Calculated properties

formula	symmetry	theory	result
La8Ir5Ag	I-4	r2SCAN meta-GGA	relative mass increase Δm/m_0 for the first Mg uptake step 1.7 %
Al(100) [Fm-3m]/HfB2(11-20) [P6/mmm], fit 4	-	r2SCAN+rVV10	interface separation energy 3.32 J m⁻²; shortest interfacial contact distance 2.23 Å; work function difference (Al minus HfB2) -0.211 eV